Simulation summary

Formula & Symmetry & Case & Method & Remark & Result \\
\hline
CuAl(11$\bar{2}$) on top of SiO$_2$(100) [I$\bar{4}$2d] & - & - & r2SCAN+rVV10 & - & closest atomic contact across the interface 1.73 Å \\
Ca0.5Pb0.5HfO3/SrZr0.75Hf0.25O3 on Ca0.5Pb0.5HfO3(001) & - & - & a dielectric-dependent hybrid with spin–orbit coupling & this method failed a lab check: barrier for electrons & conduction band lineup (second layer measured from the first layer) 0.150 eV \\
TiW(110) [bcc (110)] on top of Ir$_3$Ge$_7$(110) & - & - & r2SCAN+rVV10 & - & interface separation energy 3.72 J m⁻²; closest atomic contact across the interface 2.51 Å; CPD 0.0934 eV \\
ZrS$_3$(001) on top of rhombohedral Al$_2$O$_3$(01$\bar{1}$2) & - & - & r2SCAN+rVV10 & - & interface separation energy 0.398 J m⁻²; closest atomic contact across the interface 2.90 Å; interface dipole Δ -0.471 eV \\
Na/AlAs(001) & - & - & r²SCAN & - & specific interface energy γ$_i$ -0.235 J m⁻² \\
film of Rh(111) on Sr-terminated SrHfO$_3$(101) & - & - & r2SCAN+rVV10 & - & interfacial separation 2.37 Å \\
film of Al(111) on SrF$_2$(111) & - & - & r2SCAN+rVV10 & this method failed a lab check: a work of adhesion's change between two substrates & work of interfacial separation per unit area 0.390 J m⁻²; work of adhesion (lesser of the work of separation and twice the metal surface energy) 0.390 J m⁻²; contact angle θ 128 degrees \\
ThOTe(001) with a Cu(100) overlayer & - & - & r2SCAN+rVV10 with HSE06 band edges & this method failed a lab check: a barrier's change between two metals on one substrate & n-type barrier height -0.297 eV; p-type barrier height 0.839 eV \\
CdTe(110) on a Ca$_2$SnO$_4$(101) substrate & - & - & r2SCAN+rVV10 with HSE06 band edges & - & valence band lineup (film measured from the substrate) 1.88 eV; conduction band lineup (film measured from the substrate) -1.30 eV \\
ZrSi$_2$(001) on top of LaCu$_2$(0001) & - & - & r2SCAN+rVV10 & - & interface separation energy 3.00 J m⁻²; closest atomic contact across the interface 2.24 Å; CPD 0.123 eV \\
P63/mmc C(0001) on Pm-3m RbAu(110) & - & - & r2SCAN+rVV10 with HSE06 band edges & this method failed a lab check: a barrier's change between two metals on one substrate & n-type barrier height 0.740 eV; p-type barrier height -0.560 eV \\
WC(10$\bar{1}$1) on top of CaCd$_2$P$_2$(0001) & - & - & r2SCAN+rVV10 & - & closest atomic contact across the interface 2.59 Å; interface dipole Δ 0.943 eV \\
NdCu2Al5 & Immm & - & r²SCAN & 4f moments left out & magnetic moment per atom 0.00 μB/atom \\
TeO$_3$(11$\bar{2}$0) with a Re(10$\bar{1}$0) overlayer & - & - & r2SCAN+rVV10 with HSE06 band edges & this method failed a lab check: a barrier's change between two metals on one substrate & n-type barrier height -0.203 eV; p-type barrier height 3.35 eV \\
YInO$_3$(10$\bar{1}$0) with a Pd(100) overlayer & - & - & r2SCAN+rVV10 with HSE06 band edges & this method failed a lab check: a barrier's change between two metals on one substrate & n-type barrier height 1.18 eV; p-type barrier height 2.39 eV \\
monolayer WSe$_2$ in contact with Cu$_3$Au(111) & - & - & r2SCAN+rVV10 & - & unrelaxed W$_{sep}$ 0.592 J m⁻²; interfacial spacing 2.84 Å; contact work function 5.21 eV; vacuum level change (sheet-covered minus bare surface) -0.980 eV \\
BaO$_2$(001) on top of SnF$_4$(001) & - & - & r2SCAN+rVV10 & - & interface separation energy 0.305 J m⁻²; closest atomic contact across the interface 2.55 Å; interface dipole Δ -2.39 eV \\
La$_3$GaSe$_2$ & Immm, no. 71 & - & r2SCAN+rVV10 & - & formation enthalpy -1.74 eV per atom \\
Mo$_3$Si/CdSe(0001) & - & - & r2SCAN with HSE06 band edges & this method failed a lab check: a barrier's change between two contacts on one III–V crystal; this method failed a lab check: a barrier's change between two nitrides or other such compounds on Si or Ge & n-type barrier height -0.313 eV; p-type barrier height 1.73 eV \\
PbTe(100) on a ZnWO$_4$(111) substrate & - & - & r2SCAN+rVV10 with HSE06 band edges & - & valence band lineup (film measured from the substrate) 3.05 eV; conduction band lineup (film measured from the substrate) -0.914 eV \\
ZrAl$_3$(001) on top of orthorhombic SrZrO$_3$(010) & - & - & r2SCAN+rVV10 & this method failed a lab check: work of separation & interface separation energy 1.78 J m⁻² \\
SrCu$_2$O$_2$(100) on top of ZnSnF$_6$(01$\bar{1}$2) & - & - & r2SCAN+rVV10 & - & interface separation energy 0.438 J m⁻²; closest atomic contact across the interface 2.01 Å; interface dipole Δ -1.94 eV \\
calcite-type AlBO$_3$ & - & species: O2 & r²SCAN & - & reaction energy for O$_2$ evolution 8.32 eV per molecule; first-step weight loss due to O$_2$ release 12.4 % \\
TaON(111) on an Ag$_2$ZnSnS$_4$(110) substrate & - & - & r2SCAN+rVV10 with HSE06 band edges & - & valence band lineup (film measured from the substrate) -0.939 eV; conduction band lineup (film measured from the substrate) 0.813 eV \\